DFT results

## reaction Rh(EtCp)* → Rh(cyclo[C(CHCH3)CHCHCHCH])* + H* on Rh(111) precovered with 3.0 I per nm², lateral cell area: 1.01 nm²
r²SCAN+rVV10//rev-vdW-DF2 results
remark: the same calculation in rev-vdW-DF2 missed its lab check on clean surfaces' barriers; the slab's lower magnetic state isn't used
reaction barrier measured from the adsorbed reactant: 0.84 eV
reverse activation energy relative to the separately adsorbed products: 1.13 eV
change in transition-state energy from the clean surface, with both energies relative to the gas: 0.19 eV

## the reaction Al(CH3)3Cl* → Al(CH3)2Cl* + CH3* on Mo(111)
r²SCAN+rVV10//rev-vdW-DF2 results
remark: the same calculation in rev-vdW-DF2 missed its lab check
reaction barrier measured from the adsorbed reactant: 0.07 eV

## the reaction NH2NH* → NHNH* + H* on Ru(0001)
RPBE//rev-vdW-DF2 results
reaction barrier measured from the adsorbed reactant: 1.29 eV

## the reaction CCHCHCHC* → CCHCHCC* + H* on Al/Co-terminated CoAl(110)
rev-vdW-DF2 results
remark: this method missed its lab check
reaction barrier measured from the adsorbed reactant: 1.83 eV

## decomposition of adsorbed SiH3I to adsorbed SiH2I and adsorbed H on silicon-terminated TiSi(210) (indexed with b < c < a)
RPBE//rev-vdW-DF2 results
remark: it probably has a faster way to split
reaction barrier measured from the adsorbed reactant: 0.18 eV
transition-state energy referenced to the vapor-phase reactant: -0.58 eV

## loss of one O atom from adsorbed HCHO to the surface, forming CH2* and O*, on Al-terminated RuAl(100)
optB88-vdW//rev-vdW-DF2 results
remark: the same calculation in rev-vdW-DF2 missed its lab check
reaction barrier measured from the adsorbed reactant: 0.79 eV
transition-state energy referenced to the vapor-phase reactant: -1.21 eV

## *CH2CH(O)CHC → *CHCH(O)CHC + *H over Ir(111)
optB88-vdW//rev-vdW-DF2 results
remark: the same calculation in rev-vdW-DF2 missed its lab check
reaction barrier measured from the adsorbed reactant: 0.86 eV